Calculated properties

Within HSE06 on r2SCAN geometries, an O atom (bonded to 2 Ga and 1 Zn; 2.79 Å from the defect) at an O vacancy holding two H (charge +2; as one H on metal and a hydroxyl; the missing O was bonded to 1 In, 1 Ga and 2 Zn; nearest metals Ga at 1.8 Å, In at 2.1 Å, Zn at 2.4 Å, Zn at 2.5 Å and In at 3.5 Å) in non-crystalline InGaZnO4 formed by cooling at 270 kelvin per picosecond (remark: such values missed their lab check; a learned potential made the glass) is found to have a ¹⁷O C_Q of 6.26 MHz.